Calculated properties

| Formula | Space group | Case | Theory | Remark | Result |
|---|---|---|---|---|---|
| wurtzite aluminum nitride | #186 | pair made of Y substituting for Al and Sc substituting for Al (Y_Al–Sc_Al), charge -1, spin 1/2, about C1 symmetry, nucleus: Y with 5 N at 2.15 to 3.00 Å, part of the defect, 3.05 Å from the atom with the most spin | r2SCAN on HSE06 geometries | hardly checked against measurements for such a metal; the isotropic part lacks core polarization | ⁸⁹Y Fermi contact coupling a_iso -33.3 MHz; A_dip(⁸⁹Y) (A∥ = A_iso + 2A_dip) -11.1 MHz |
| insertion reaction ReCl5 + SiF2 → Re(SiClF2)Cl4 in the gas phase | - | - | ωB97X-D3(BJ) | - | entropy of reaction at 298 K and 1 bar -153.9 J/(mol K); ΔZPE of reaction 7.4 kJ/mol |
| the aqueous cleavage of the Al-P bond of AlCl2(H2O)-PH2 (a cluster model of AlP) by HF | - | 3 further explicit waters, etchant at 1 mol/L, a path on which the metal first binds the new group | PBE0-D3(BJ)/SMD//B3LYP-D4 | this method missed its lab check; the change with temperature is unreliable; the metal has fewer neighbors than in many solids, so may react far more easily than its film; the metal may hold too few waters; ωB97M-V's barriers on metals are below measured ones | per-bond log10 TST rate (rate in s⁻¹) for 1 M etchant at T = 80 °C 4.6 |
| amorphous Ga-Zn oxide (Ga:Zn = 1:1) | - | Ga atom (bonded to 4 O at 1.79 to 1.96 Å), defect-free, quenched sample 3 | LAK on r2SCAN geometries | such values missed their lab check; a learned potential made the glass | ⁷¹Ga quadrupole coupling constant (C_Q) 23.0 MHz |
| bare monoclinic ZrO2(-111) | - | C atom (bonded to H, N and 2 C; one of 2 alike) of intact adsorbed SiH3(NiPr2), coverage 0.75 per nm² | PBEsol ΔSCF on r2SCAN+rVV10 geometries | not checked against measurements | core-level C 1s binding-energy shift (relative to C bonded to H, N and 2 C in gaseous SiH3(NiPr2)) -1.11 eV |
| HfO2(001) (monoclinic, aminated, 3.8 bridging NH2 + 3.8 bridging OH per nm²) | - | surface Hf atom (bonded to 5 O and N, and to O of the adsorbate; 1.1 Å below the adsorbate-free surface's top heavy atom) beside intact adsorbed hexafluoroacetylacetone (enol), θ = 0.95 nm⁻² | r2SCAN ΔSCF on r2SCAN+rVV10 geometries | its lab check passed, but had no case like this; the surface is metastable, as it has a lower form; its calibration, in a metal, may not carry over; at best metastable, as a reacted form is lower; a bond of the surface opens; less sure for a transition metal in a compound | EB(Hf 4f7/2) (adsorbate-free surface E_vac = 0, calibrated to one experimental line) 20.69 eV |
| AlCl3 adsorbed on Al/Ni-terminated NiAl(110) precovered with 2.4 dmap per nm² | - | 1.64 nm² cell, dmap: 1-dimethylamino-2-propoxide | r2SCAN+rVV10//rev-vdW-DF2 | the same calculation in rev-vdW-DF2 missed its lab check on clean surfaces; the layer has a lower arrangement that the search missed; the clean surface's cell may differ in width | coverage-induced change in adsorption energy from the clean surface (positive if weaker) -0.38 eV |
| clean (111) surface of Cu2O | - | surface O atom (bonded to N of the adsorbate; 2.6 Å above the adsorbate-free surface's top heavy atom) beside reacted NF3 (split into NO (with O from the slab, with no bond to the surface) and 3 × F (on Cu)), θ = 0.81 nm⁻² | r2SCAN on r2SCAN+rVV10 geometries | another termination may be more stable; the surface is metastable, as it has a lower form; includes a rearrangement of the slab; other products may be lower; less sure, as electrons probably drifted into a level that the hole pulls down | Bader atomic charge q(O) in the core-hole final state, hole charge counted -0.40 e |
| W in place of Ti at the coincidence-lattice heterointerface of C54 TiSi2(001) and body-centred cubic Ta(110) | - | solute areal density 1/(1.18 nm²), lattice-matched with 6:15 surface cells at a relative rotation of 10.7°, Ta lattice strained 1.6% and 0.2%, lattice parameters ordered a < b < c | RPBE | not checked against measurements; an idealized interface, with no sites tried inside the Ta | energy of the solute at its most stable segregation site minus that on a substitutional site in bulk TiSi2 -0.10 eV |
| solid Ti(C9H27Si4)(NMe2)3 (C9H27Si4 has SMILES C[Si](C)(C)[Si-]([Si](C)(C)C)[Si](C)(C)C) | - | R3c molecular solid, 2 f.u. in each primitive cell, hypothetical packing borrowed from the analogous hafnium compound | r2SCAN+rVV10//rev-vdW-DF2 | the same calculation in rev-vdW-DF2 missed its lab check on differences between like compounds; melting and decomposition are ignored | log10(p_vap/Pa) at 25 °C -6.3; log10(p_vap/Pa) at 150 °C 0.7; log10(p_vap/Pa) at 200 °C 2.4; log10(p_vap/Pa) at 250 °C 3.8; sublimation temperature T_sub at a vapour pressure of 1 mmHg 464 K |
| zirconium nitride | #225 | under uniaxial tension along [210], all other stress components relaxed | r2SCAN | - | elastic modulus E in the small-strain limit 397 GPa |
| O at an interstitial site in amorphous In-Ga oxide (In:Ga = 1:5 at. ratio) | - | at a site where it relaxes in charge state 0 to a peroxide ion, with O–Ga bonds of 2.00 and 2.09 Å on one O and 1.87 and 1.99 Å on the other | r2SCAN | a learned potential made the glass; not checked against measurements, and a related check on crystals missed; one site in one model; includes a lasting rearrangement of the glass | (0/2-) defect level above the top of the valence band 0.94 eV |
| hydroxylated (010) face of beta-Ga2O3 bearing 5.8 terminal and 5.8 bridging OH groups per square nanometer | - | F atom (bonded to Ga of the surface; accepting an H bond from O) of reacted HF (split into F (on Ga) and H2O (with OH from the slab, with no bond to the surface)), θ = 0.73 nm⁻² | r2SCAN on r2SCAN+rVV10 geometries | other products may be lower | ground-state q_Bader(F) -0.77 e; Bader atomic charge q(F) in the core-hole final state, hole charge counted 0.00 e; screening electrons gained by the adsorbate with the core hole (Bader count, which overstates charge transfer) 0.23 |
| gas-phase abstraction Ti(CH3CH(CH3)O)4 + CH3 → Ti(CH3CH(CH3)O)3(CH3C(CH3)O) + CH4 | - | - | PW6B95-D3(BJ)//ωB97X-D3(BJ) | the same calculation in ωB97M-V missed its lab check on transition metals' reaction enthalpies | ΔH_rxn at 298 K -72.8 kJ/mol |
| 5-atom ruthenium nucleus on the clean GaN(10-10) surface | - | energetically preferred 3D or upright adsorption geometry | r2SCAN+rVV10 | - | Hirshfeld-partitioned net spin moment on the supported cluster 1.9 μB |
| lead-doped 4H-SiC (P6_3mc) containing 3.0×10²¹ cm⁻³ of substitutional Pb_Si (6.25% of that sublattice) | - | periodic array of neutral dopants, site beside 4 C (hexagonal), at the undoped r2SCAN lattice, a competing form, moved to the site beside 4 C (quasi-cubic), site symmetry 3m | r2SCAN | not checked against measurements | energy above the ground-state defect configuration with 3m site symmetry 0.10 eV; mean Pb nearest-neighbour bond length 2.107 Å; shortest bond length around Pb 2.101 Å; largest first-shell Pb–neighbor separation 2.126 Å; Pb off-centering distance 0.06 Å |